hydroxylated α-cristobalite SiO₂(101) (single silanols, 4.9 OH/nm²), band of the rock of CH3 bonded to C (the 2nd highest in wavenumber of 4 such; 4 modes per cell) at the reacting site after the step O-H* + Mo(NtBu)2(NMe2)2 → O-Mo(NtBu)2(NMe2)* + HNMe2, computational cell 1.6 nm² in area / rev-vdW-DF2 (remark: such values missed their lab check in r2SCAN+rVV10; the product may have lower forms) / intensity-weighted average harmonic wavenumber: 1009 cm⁻¹
β-Si₃N₄(0001) with NH₂ and NH coverages of 6.0 and 6.0 nm⁻², band of the symmetric N-H stretch of weakly hydrogen-bonded NH2 bonded to Hf and Si (one mode per cell) at the reacting site after the step N-HfCl3* + NH3 → N-HfCl2(NH2)* + HCl (earlier: HfCl4 binds at N-H and loses Cl as HCl), computational cell 1.5 nm² in area / rev-vdW-DF2 (remark: such values missed their lab check in r2SCAN+rVV10; the product may have lower forms) / band position (harmonic approximation): 3379 cm⁻¹
OH-terminated α-Al₂O₃(0001) with 15.3 bridging OH nm⁻², band of the bend of OH bonded to two Al (the highest in wavenumber of 3 such; one mode per cell) at the reacting site after the step O-H* + Hf(OMe)4 → O-Hf(OMe)3* + MeOH, computational cell 1.4 nm² in area / rev-vdW-DF2 (remark: such values missed their lab check in r2SCAN+rVV10; the product may have lower forms) / band position (harmonic approximation): 1099 cm⁻¹
ZB indium phosphide, N-vacancy pair (N_P–Vac_P), charge +3, Cs symmetry, local vibrational mode: the 3rd highest of 3 / HSE06 at r2SCAN's lattice / harmonic vibrational frequency (64-site supercell, single k-point): 397 cm⁻¹
(2×1) Si(001) with H termination everywhere else, band of the Ge-Si stretch of SiH3 bonded to Ge (one mode per cell) at the reacting site after the step SiH3CH3(g) → SiH3* + CH3* (at the two atoms of one dimer (bare Ge and bare Ge)), computational cell 2.4 nm² in area / r2SCAN+rVV10 (remark: the product may have lower forms) / band position (harmonic approximation): 352 cm⁻¹ / ν̃_harm with H replaced by ²H: 340 cm⁻¹
monoclinic gallium oxide, C-H pair (C_O–Hᵢ), charge +3, at a 3-fold site of O, C1 but nearly Cs symmetry, local vibrational mode: the 2nd highest of 5, a bend or wag of H across its bond to C / r2SCAN meta-GGA / harmonic wavenumber ν̃: 1356 cm⁻¹ / harmonic frequency with the defect's H replaced by D: 1063 cm⁻¹ / vibrational frequency in the harmonic approximation with the defect's C labelled as ¹³C rather than ¹²C: 1348 cm⁻¹
otherwise H-passivated (110) surface of Ge, band of the bend of GeH bonded to three Ge (2 modes per cell) at the reacting site after the step SiH3* → SiH* + H2(g) (at two bonded surface atoms (Ge-SiH3 and Ge-H)), computational cell 1.4 nm² in area / rev-vdW-DF2 (remark: the product may have lower forms) / intensity-weighted average harmonic wavenumber: 542 cm⁻¹
monoclinic zirconia, C in an interstitial position (Cᵢ), charge +4, C1 symmetry, local vibrational mode: the highest of 4 / r2SCAN meta-GGA (remark: its lab check passed, but had no case like this; the structure may be metastable in r2SCAN) / harmonic wavenumber ν̃: 1514 cm⁻¹ / vibrational frequency in the harmonic approximation with the defect's C labelled as ¹³C rather than ¹²C: 1471 cm⁻¹
H-passivated 4H-SiC(0001) with one H per top-layer Si atom, band of the torsion of CH3 bonded to Si (2 modes per cell) at the reacting site after the step Si-H* + SiMe3(NMe2) → Si-SiMe3* + HNMe2, computational cell 1.0 nm² in area / r2SCAN+rVV10 (remark: the product may have lower forms; less sure, as it couples to atoms that were held) / intensity-weighted average harmonic wavenumber: 316 cm⁻¹ / ν̃_harm with H replaced by ²H: 225 cm⁻¹
gaseous SiH(SH), name: hydrido(sulfanyl)silicon / ωB97X-D3(BJ) / harmonic frequency 1 of 6 (lowest to highest): 542 cm⁻¹ / harmonic frequency 2 of 6 (lowest to highest): 640 cm⁻¹ / harmonic frequency 3 of 6 (lowest to highest): 655 cm⁻¹ / harmonic frequency 4 of 6 (lowest to highest): 936 cm⁻¹ / harmonic frequency 5 of 6 (lowest to highest): 2083 cm⁻¹ / harmonic frequency 6 of 6 (lowest to highest): 2735 cm⁻¹
monoclinic HfO2 (space group P21/c), C on O's site next to C on O's site, charge -2, at a 4-fold site of O and a 3-fold site of O, C1 symmetry, local vibrational mode: the highest of 2, mainly a stretch of C-C / r2SCAN meta-GGA (remark: its lab check passed, but had no case like this) / harmonic wavenumber ν̃: 965 cm⁻¹ / harmonic wavenumber for ¹²C → ¹³C isotopic substitution at both C sites of the defect: 928 cm⁻¹